Simulation summary

* clean molybdenum (110) surface, MoCl5 adsorbed on a full inhibitor layer of trichloro(propyl)silane (bound by Si(nPr)Cl3 → SiC3H7* + 3 Cl*; 2.0 per nm²), less one molecule per cell,, 1.54 nm² cell: r2SCAN+rVV10 (remark: the inhibitors move aside, over an unknown barrier; the reference layer relaxed to a lower form) nearest-neighbor distance from the molecule's Cl to surface Mo 2.47 Å, closest Mo···Mo contact between the adsorbed molecule and the surface 2.59 Å, height of the precursor's Mo relative to the undisturbed layer's topmost non-H atom -2.0 Å, Q_Bader(adsorbate) -1.80 e